First-principles data

orthorhombic AgSc₃ [Imma] by r2SCAN meta-GGA → first-neighbor distance r(Sc–Ag) 2.65 Å
orthorhombic IrHf₃C [Cmcm] by r2SCAN meta-GGA → first-neighbor distance r(Hf–C) 2.29 Å, first-neighbor distance r(Hf–Ir) 2.72 Å
hexagonal Sn₂CuMg₃Y₃ [P6̄2m] by r2SCAN meta-GGA → first-neighbor distance r(Mg–Cu) 2.82 Å, first-neighbor distance r(Mg–Sn) 2.94 Å, first-neighbor distance r(Y–Cu) 3.02 Å
Ti3Ru2Ir [P4/mmm] by r2SCAN meta-GGA → first-neighbor distance r(Ti–Ru) 2.64 Å, first-neighbor distance r(Ti–Ir) 2.69 Å
monoclinic UNaRb₂Se₄ [P2/m] by r²SCAN+rVV10 → first-neighbor distance r(U–Se) 2.67 Å, first-neighbor distance r(Na–Se) 2.98 Å, first-neighbor distance r(Rb–Se) 3.32 Å
monoclinic V₂HfSr₃O₉ [C2] by r²SCAN+U → first-neighbor distance r(V–O) 1.82 Å, first-neighbor distance r(Hf–O) 2.03 Å, first-neighbor distance r(Sr–O) 2.66 Å
monoclinic CuBa₂AsO [P2₁/m] by r²SCAN+rVV10 → first-neighbor distance r(Cu–O) 2.01 Å, first-neighbor distance r(Cu–As) 2.43 Å, first-neighbor distance r(Ba–O) 2.59 Å
orthorhombic CrAgLi₄Cl₈ [Cmmm] by r²SCAN+U → first-neighbor distance r(Cr–Cl) 2.36 Å, first-neighbor distance r(Li–Cl) 2.52 Å, first-neighbor distance r(Ag–Cl) 2.71 Å
TaCrSi [P-62m] by r2SCAN meta-GGA → first-neighbor distance r(Cr–Si) 2.35 Å, first-neighbor distance r(Ta–Si) 2.59 Å
Cs3LuAs2S8 [P-1] by r²SCAN+rVV10 → first-neighbor distance r(As–S) 2.12 Å, first-neighbor distance r(Lu–S) 2.71 Å, first-neighbor distance r(Cs–S) 3.34 Å
tetragonal RuNiHf₂Sb₂ [I4̄2d] by r2SCAN meta-GGA → first-neighbor distance r(Ni–Sb) 2.66 Å, first-neighbor distance r(Hf–Ni) 2.67 Å, first-neighbor distance r(Hf–Ru) 2.68 Å
monoclinic RbLuSe₂O₈ [C2/m] by r2SCAN meta-GGA → first-neighbor distance r(Se–O) 1.61 Å, first-neighbor distance r(Lu–O) 2.17 Å, first-neighbor distance r(Rb–O) 3.02 Å
Ce2PuO4Se [P4/mmm] by r²SCAN+U → first-neighbor distance r(Ce–O) 2.31 Å, first-neighbor distance r(Pu–O) 2.38 Å, first-neighbor distance r(Ce–Se) 3.38 Å
Ba2HoCu3O6 [P4/mmm] by r²SCAN+U → first-neighbor distance r(Cu–O) 1.81 Å, first-neighbor distance r(Ho–O) 2.39 Å, first-neighbor distance r(Ba–O) 2.77 Å
tetragonal SnSrK₂Se₄ [I4̄2m] by r²SCAN+rVV10 → first-neighbor distance r(Sn–Se) 2.56 Å, first-neighbor distance r(Sr–Se) 3.06 Å, first-neighbor distance r(K–Se) 3.26 Å
CaAgIn [Imm2] by r2SCAN meta-GGA → first-neighbor distance r(Ag–In) 2.79 Å, first-neighbor distance r(Ca–Ag) 3.27 Å, first-neighbor distance r(Ca–In) 3.30 Å